Relaxed structures from a DFT study of interstitial Si near the interface of HfO2/SiO2 on Si(001)

They can include metastable forms and reference structures, such as a clean host or a free molecule. Learned potentials proposed many of the starting structures, and made any amorphous part.

A periodic cell (H8Hf66O260Si245, charge -2), relaxed in HSE06:
579
Lattice="10.8885 10.8885 0 -10.8885 10.8885 0 1.0762 -0.3654 37.9438" pbc="T T T"
O -2.566 8.115 0.221
O -8.027 13.619 0.176
O 2.857 13.614 0.179
O -2.563 19.007 0.218
Si -1.415 20.154 0.249
Si -1.418 9.263 0.256
Si -6.849 14.742 0.288
Si 4.039 14.733 0.29
Si 1.604 1.729 0.428
Si 2.01 7.051 0.362
Si -6.776 9.396 0.432
Si 4.108 9.393 0.428
Si 1.6 12.613 0.433
Si 2.014 17.942 0.362
Si -3.684 6.973 0.495
Si -3.679 17.863 0.492
Si -1.706 3.575 0.62
Si -3.376 12.685 0.576
Si 7.511 12.681 0.575
Si -1.704 14.465 0.624
Si 0.25 8.147 1.541
Si 0.252 19.038 1.538
Si -8.052 10.948 1.63
Si 2.835 10.943 1.631
Si 3.031 5.466 1.714
Si -5.248 8.196 1.749
Si 5.641 8.197 1.744
Si -2.397 10.905 1.711
Si 8.494 10.904 1.71
Si -5.209 13.674 1.663
Si 5.679 13.668 1.663
Si 3.033 16.352 1.712
Si -2.576 5.387 1.802
Si -2.575 16.279 1.804
Si 0.106 2.767 1.858
Si 0.106 13.653 1.863
Si -1.098 6.799 2.993
Si -9.359 9.538 2.996
Si 1.529 9.534 2.998
Si -3.849 9.577 3.044
Si 7.039 9.577 3.042
Si -6.611 12.276 2.983
Si 4.277 12.27 2.982
Si -1.097 17.691 2.993
Si 1.563 4.167 3.067
Si -6.545 6.805 3.123
Si 4.343 6.809 3.121
Si 1.566 15.054 3.067
Si -1.102 1.297 3.19
Si -3.962 4.112 3.158
Si -1.104 12.183 3.193
Si -3.962 15.004 3.161
Si -2.537 2.714 4.434
Si 0.215 5.497 4.439
Si -7.974 8.197 4.381
Si -2.479 8.171 4.367
Si 2.914 8.197 4.384
Si -5.252 10.923 4.382
Si 5.636 10.921 4.383
Si -7.958 13.639 4.378
Si -2.537 13.602 4.435
Si 2.933 13.635 4.377
Si 0.217 16.385 4.436
Si -2.48 19.061 4.368
Si -5.243 5.474 4.533
Si 5.641 5.479 4.533
Si -10.629 10.844 4.492
Si 0.259 10.84 4.494
Si 1.605 1.383 5.784
Si -1.157 4.101 5.769
Si 4.248 4.098 5.803
Si -3.829 6.843 5.798
Si 7.055 6.847 5.8
Si 1.568 6.856 5.778
Si -1.15 9.504 5.793
Si -6.6 9.553 5.754
Si 4.286 9.552 5.757
Si -3.904 12.26 5.778
Si 1.608 12.267 5.783
Si 6.983 12.261 5.778
Si -1.153 14.988 5.767
Si 4.255 14.978 5.8
Si 1.57 17.743 5.774
Si -1.152 20.398 5.791
Si 0.21 2.74 7.13
Si 2.903 5.486 7.139
Si -5.225 8.201 7.13
Si 5.659 8.205 7.137
Si -2.522 10.892 7.111
Si 8.363 10.898 7.111
Si -5.249 13.634 7.129
Si 0.216 13.626 7.126
Si 5.642 13.629 7.138
Si 2.913 16.372 7.128
Si -2.496 5.459 7.162
Si 0.209 8.169 7.165
Si -7.934 10.919 7.151
Si 2.954 10.917 7.157
Si -2.497 16.346 7.154
Si 0.208 19.06 7.157
Si -1.178 1.378 8.474
Si -3.889 4.097 8.499
Si 1.547 4.132 8.494
Si -6.592 6.821 8.482
Si -1.144 6.817 8.534
Si 4.288 6.827 8.491
Si -9.315 9.543 8.488
Si 1.57 9.544 8.498
Si -3.859 9.554 8.497
Si 7.024 9.565 8.5
Si -6.576 12.289 8.508
Si -1.17 12.26 8.469
Si 4.315 12.281 8.519
Si -3.887 14.981 8.492
Si 1.563 15.017 8.481
Si -1.149 17.71 8.521
Si 2.948 2.8 9.827
Si -7.934 8.195 9.846
Si -5.192 10.937 9.847
Si 0.17 10.886 9.83
Si 11.057 10.882 9.815
Si -2.536 13.606 9.85
Si 2.959 13.692 9.829
Si -2.542 2.727 9.862
Si -5.242 5.463 9.862
Si 0.193 5.455 9.901
Si 5.644 5.456 9.851
Si -2.519 8.183 9.877
Si 2.946 8.2 9.865
Si 8.363 8.188 9.867
Si 5.696 10.936 9.873
Si 0.206 16.348 9.866
Si 1.555 1.397 11.059
Si 1.565 12.295 11.065
Si -1.223 4.103 11.227
Si -3.895 6.824 11.223
Si 1.577 6.836 11.224
Si 6.983 6.824 11.206
Si -6.528 9.562 11.167
Si 4.354 9.559 11.198
Si 9.703 9.552 11.246
Si -1.198 14.991 11.182
Si 1.575 17.727 11.197
Si 4.311 4.119 11.261
Si -1.185 9.551 11.261
Si -3.86 12.254 11.279
Si 7.015 12.283 11.298
Si 4.313 15.013 11.273
Si 0.179 2.668 12.435
Si -7.929 10.982 12.373
Si 2.978 11.019 12.399
Si 0.19 13.58 12.428
Si -2.594 5.461 12.625
Si 2.962 5.529 12.604
Si -5.187 8.23 12.597
Si 0.21 8.191 12.585
Si 5.679 8.19 12.618
Si -5.221 13.622 12.641
Si -2.559 16.353 12.557
Si 2.948 16.429 12.588
Si 0.211 19.075 12.562
Si -2.558 10.857 12.699
Si 8.337 10.874 12.673
Si 5.678 13.667 12.689
Si 1.549 4.044 13.717
Si -9.24 9.634 13.719
Si 1.675 9.639 13.716
Si 1.526 14.969 13.733
Si -1.169 6.82 13.935
Si -6.612 12.191 13.9
Si -1.095 12.24 13.894
Si 9.775 12.234 13.917
Si 4.264 12.264 13.947
Si -1.177 17.717 13.904
Si 4.254 6.934 14.044
Si -6.644 6.989 13.958
Si -3.883 15.005 14.007
Si 7.005 9.506 14.108
Si 6.945 15.056 14.142
Si -3.865 9.479 14.173
Si 2.643 2.504 15.067
Si 0.052 5.187 15.056
Si 0.575 11.122 15.126
Si 2.623 13.479 15.134
Si 0 16.086 15.074
Si 0.545 0.198 15.157
Si -2.173 2.975 15.211
Si -7.632 8.791 15.179
Si 3.314 8.832 15.172
Si -5.798 10.401 15.216
Si 5.122 10.448 15.192
Si -2.186 13.837 15.185
Si 5.855 5.758 15.299
Si -5.162 5.892 15.378
Si 8.216 7.873 15.42
Si -2.63 7.819 15.52
O 1.555 1.405 15.586
O -1.043 4.093 15.638
O 1.57 12.322 15.607
O -1.101 14.984 15.647
O 7.045 6.787 15.715
O -3.874 6.809 15.809
H 0.847 5.813 16.132
H 0.758 16.739 16.16
O 3.138 3.261 16.41
O 0.309 10.269 16.494
O -2.718 13.006 16.485
O 3.006 14.307 16.471
O 0.311 21.131 16.54
H 5.408 10.836 16.602
H -5.538 10.851 16.612
O 8.307 13.027 16.556
O 4.722 16.706 16.649
O 2.458 19.518 16.626
O 5.182 5.345 16.715
O 2.573 8.774 16.652
O -2.02 19.045 16.898
O -1.87 8.03 16.964
Si 1.355 9.486 17.48
Si 1.269 20.217 17.509
O -3.639 4.134 17.737
O -4.487 14.25 17.874
O 0.806 14.861 17.917
O -1.048 16.807 17.94
Si 2.692 3.327 17.968
O -0.663 5.917 18.041
Si -3.095 13.442 18.007
Si 8.144 13.724 18.018
Si 2.414 14.566 17.968
O 1.255 4.052 18.11
Si -5.513 15.459 18.113
Si -1.173 18.41 18.145
O 0.297 19.088 18.143
Si -0.926 7.51 18.205
O 0.485 8.316 18.165
Si 4.629 16.694 18.319
O -1.281 3.319 18.536
O 2.03 10.531 18.515
O -1.822 14.326 18.505
O -8.197 12.727 18.56
Si -0.579 15.386 18.594
O 3.24 15.814 18.576
O 3.908 4.152 18.652
Si -0.182 4.509 18.719
O -8.935 10.215 18.668
O 2.664 13.168 18.748
Si -4.101 5.353 18.817
O -3.454 12.184 18.927
O 7.432 12.673 19.027
O -6.325 7.268 19.087
O 6.059 5.496 19.242
Si -8.829 11.598 19.521
Si 2.06 11.857 19.468
O -1.942 18.678 19.566
O -1.558 7.832 19.661
O 0.51 12.206 19.818
O 0.549 1.203 19.857
O -4.224 9.811 19.9
O 6.615 10.212 19.925
Si -3.383 11.17 20.208
Si 7.493 11.565 20.221
O -0.286 15.634 20.151
O -0.06 4.751 20.289
Hf -5.031 8.007 20.43
O -1.745 11.03 20.385
O 9.079 11.216 20.388
O 2.906 11.561 20.803
Si -4.52 16.097 20.808
O -8.013 11.458 20.884
Si 6.485 15.53 20.918
Si -0.501 0.995 21.038
Si -0.534 11.891 20.991
Hf 5.982 8.867 21.239
O -3.12 15.39 21.152
Si -1.702 18.885 21.164
Si -1.757 7.898 21.256
O 6.389 6.706 21.445
O -5.687 15.146 21.423
O -4.735 6.169 21.51
O 5.224 14.647 21.52
O -0.451 19.746 21.483
O -3.813 11.856 21.6
O 7.044 12.146 21.647
O -3.029 4.221 21.673
O 3.129 5.811 21.652
O -3.308 8.126 21.709
O 4.128 8.238 21.65
O 3.388 16.596 21.664
O -0.91 13.272 21.838
Hf -1.215 15.341 21.809
O -0.766 2.372 21.914
Hf -1.055 4.412 21.912
O -6.485 8.196 21.902
O 1.512 7.856 22.036
O 7.864 8.61 21.98
O -1.612 17.465 22.009
O 1.748 18.639 22.008
O -1.529 6.469 22.053
O -0.907 8.953 22.051
O 2.847 3.173 22.21
Si 3.814 4.446 22.196
O 2.734 14.065 22.211
Si 3.9 15.172 22.236
Si 2.97 7.294 22.269
O 10.978 11.08 22.317
O 0.202 11.174 22.252
Si 3.172 18.055 22.308
O 5.419 10.249 22.576
O -5.934 10.679 22.703
Hf 3.077 11.944 22.724
Hf -7.639 11.883 22.792
Hf 0.769 20.068 23.037
O 0.353 15.679 23.125
O 0.449 4.829 23.208
Hf -3.373 6.478 23.188
Hf 0.652 9.273 23.16
Hf 7.564 6.685 23.287
O -8.304 9.941 23.349
O 2.621 10 23.263
Hf 6.573 11.742 23.522
Hf -4.419 11.766 23.482
O 4.826 12.765 23.587
O 1.598 1.79 23.737
O 1.551 12.688 23.747
O -5.949 13.065 23.681
O 3.786 4.718 23.842
O -4.436 15.96 23.793
Hf -0.405 1.486 23.943
O -4.418 4.889 23.921
Hf -0.489 12.453 23.894
O 3.846 15.414 23.89
O -2.058 15.786 23.925
O -1.974 4.788 24.032
O 3.312 7.336 23.953
O 5.858 7.652 24.005
Hf -6.315 9.139 23.958
O 8.431 12.796 24.037
O -2.51 12.941 23.959
O 3.396 18.042 23.983
O -4.96 7.489 24.07
Hf 1.865 3.785 24.204
Hf 4.416 9.258 24.168
Hf 1.815 14.712 24.17
O 0.601 18.679 24.557
Hf -0.484 6.04 24.734
O -2.228 7.349 24.729
O 0.565 7.85 24.661
O 10.669 10.571 24.744
O -0.267 10.656 24.719
Hf -0.474 16.918 24.706
O -4.593 10.117 24.764
O -2.159 18.348 24.758
O 6.224 10.163 24.898
Hf 5.032 5.973 24.955
Hf 7.555 14.448 25.047
Hf -3.416 14.518 24.959
Hf 5.058 16.767 25.014
O 3.711 11.183 25.14
O -7.193 11.374 25.108
O 0.076 13.951 25.242
O 0.122 3.038 25.276
O 1.367 16.374 25.428
O 1.351 5.503 25.504
O 6.55 12.566 25.519
O -4.303 12.537 25.564
Hf 4.513 13.092 25.694
Hf -6.332 13.127 25.779
O 2.716 3.049 25.942
O -7.179 8.807 25.873
O 2.676 13.885 25.896
O -5.288 14.966 25.908
Hf 2.182 18.223 25.934
Hf 2.137 7.324 25.997
O 5.576 14.87 26.045
O 3.71 8.766 26.058
O 6.689 6.314 26.318
O -4.227 6.267 26.391
O 3.748 6.048 26.485
O -2.286 9.743 26.488
O 8.609 9.773 26.518
O 3.738 16.933 26.504
O -1.135 6.006 26.613
O -1.109 16.892 26.584
Hf -2.618 7.557 26.716
Hf -4.067 10.663 26.675
Hf 8.299 7.589 26.758
Hf -0.379 10.426 26.774
Hf 10.542 10.424 26.772
Hf -7.849 10.471 26.817
Hf 6.839 10.654 26.75
O 1.288 19.995 26.826
O 1.455 0.77 26.887
O 1.269 9.128 26.873
Hf 3.013 10.475 26.943
O 1.446 11.659 26.881
O -2.915 14.637 26.872
O -2.906 3.745 26.959
O -0.966 12.34 27.043
O 9.922 12.334 27.067
Hf 0.917 13.597 27.141
Hf 0.927 2.707 27.156
O -6.156 11.72 27.371
O 4.667 11.844 27.379
O -4.438 8.864 27.535
O 6.502 8.839 27.567
Hf -4.394 15.793 27.843
Hf 6.488 15.796 27.93
O -0.928 7.933 28.013
O 1.917 17.788 28.02
O -0.908 18.827 27.996
O 1.938 6.911 28.07
O -0.511 3.913 28.218
O -3.614 11.98 28.182
O 7.249 12.027 28.192
O -0.524 14.802 28.191
O 2.218 3.794 28.342
Hf -2.046 13.384 28.349
O 2.217 14.687 28.31
Hf 8.872 13.381 28.393
O -5.977 14.493 28.376
Hf 3.354 5.473 28.461
Hf 3.356 16.378 28.481
O -2.864 17.049 28.522
O -2.882 6.161 28.574
O 4.87 14.597 28.576
Hf -0.957 5.866 28.73
Hf -0.932 16.755 28.711
O 5.205 6.376 28.832
O -8.078 9.679 28.814
O -5.703 6.422 28.855
O 2.749 9.701 28.901
O -0.28 10.335 28.861
O 10.638 10.313 28.874
Hf 0.858 19.395 28.936
Hf 0.804 8.509 28.966
Hf -5.299 12.704 29.189
Hf 5.576 12.77 29.203
O 0.913 1.868 29.389
Hf 5.759 8.319 29.378
Hf -5.139 8.364 29.364
O 0.924 12.763 29.375
O -3.612 14.345 29.39
O 7.282 14.328 29.436
O 5.382 10.466 29.644
O -5.502 10.501 29.712
O -7.18 12.385 29.895
O 3.72 12.386 29.934
O 0.159 6.931 30.114
O 0.172 17.843 30.095
Hf 2.359 2.97 30.204
Hf 2.363 13.877 30.184
O 9.26 12.737 30.289
O -1.636 12.761 30.25
O 2.927 5.108 30.373
O -3.531 8.246 30.366
O 7.367 8.215 30.372
O 2.851 16.025 30.371
Hf -7.339 10.349 30.499
Hf 3.599 10.357 30.532
Hf -0.01 11.381 30.569
Hf 10.893 11.366 30.575
O -1.362 4.622 30.789
O -1.346 15.519 30.773
O -6.496 8.48 30.891
O 4.422 8.472 30.908
O 0.874 9.354 30.881
O 0.988 20.245 30.859
O -5.044 13.379 31.242
O 5.863 13.339 31.273
Hf -2.972 14.127 31.363
Hf 7.923 14.108 31.404
O 1.946 0.848 31.624
O 1.925 11.714 31.625
O 1.072 3.699 31.667
O 1.077 14.567 31.671
Si -3.186 8.422 31.927
Si 7.724 8.409 31.931
Si -0.305 4.487 31.985
O 3.532 14.297 32.042
Si -0.294 15.374 31.975
O 3.51 3.389 32.073
O -3.816 4.904 32.109
Hf 0.257 7.858 32.121
O -3.806 15.806 32.092
Hf 0.294 18.753 32.102
O -1.73 7.853 32.19
O -1.698 18.749 32.174
O 2.398 7.215 32.259
O 7.475 9.949 32.331
O -3.427 9.96 32.34
O -1.014 10.996 32.277
O 9.897 10.953 32.284
O 2.405 18.106 32.266
Hf 2.515 5.19 32.44
Hf 2.524 16.08 32.446
Si -6.056 13.488 32.515
Si 4.823 13.479 32.518
O 0.349 5.812 32.622
O -3.067 12.613 32.635
O 0.364 16.704 32.599
O -7.664 9.845 32.715
O 3.221 9.836 32.715
O 7.849 12.59 32.668
O -4.38 7.589 32.75
O 6.536 7.585 32.764
Hf -6.817 7.963 32.939
Si 8.433 11.122 32.936
Si -2.478 11.15 32.924
O -6.635 12.023 32.925
O 4.221 12.021 32.918
O 4.75 5.958 32.958
Hf 4.063 7.949 32.95
Si -8.135 11.365 33.004
Si 2.725 11.351 33.005
O 4.737 16.842 32.951
O -1.079 3.579 33.118
Si -4.506 5.941 33.096
Si 6.397 5.94 33.097
O -1.074 14.479 33.114
O 0.292 8.703 33.928
O -5.457 14.202 33.858
O 5.421 14.187 33.863
O 0.307 19.586 33.917
O 1.93 0.782 34.327
O 1.915 11.653 34.337
O 2.449 5.214 34.412
O 2.444 16.102 34.419
O -3.7 5.85 34.517
O -3.683 16.721 34.515
O 8.284 10.941 34.565
O -2.62 10.972 34.553
Si -0.887 3.43 34.765
O 3.426 7.63 34.822
Si -0.881 14.326 34.759
O 3.437 18.518 34.814
O 0.635 2.88 35.131
O 0.635 13.762 35.131
O -1.265 4.896 35.324
O -1.622 7.45 35.264
O -2.076 13.398 35.289
O 8.818 13.378 35.294
O -1.242 15.792 35.326
O -1.614 18.341 35.256
Si -0.119 19.019 35.35
O 3.494 2.528 35.366
Si 2.455 6.464 35.427
Si -0.128 8.127 35.359
O 3.492 13.394 35.369
Si -5.772 13.682 35.379
Si 5.115 13.659 35.382
Si 2.464 17.358 35.426
Si 1.968 1.942 35.463
Si -2.407 6.054 35.485
O 6.216 12.448 35.525
O -4.675 12.47 35.534
Si 1.961 12.818 35.468
Si -2.392 16.942 35.482
Si -3.065 12.141 35.566
Si 7.827 12.119 35.566
O 0.949 6.985 35.736
O 0.96 17.884 35.74
O -0.084 9.207 36.608
O -5.451 14.681 36.634
O 5.44 14.66 36.634
O -0.083 20.1 36.601
O 1.883 1.242 36.925
O 2.878 5.904 36.901
O 1.876 12.123 36.932
O 2.889 16.797 36.899
O -3.035 6.004 36.985
O -3.023 16.894 36.981
O -2.738 11.681 37.074
O 8.145 11.669 37.079
H -0.145 3.642 37.24
H -5.054 9.607 37.168
H 5.827 9.605 37.163
H -0.142 14.531 37.245
O -6.787 7.904 37.907
O 4.099 7.899 37.903
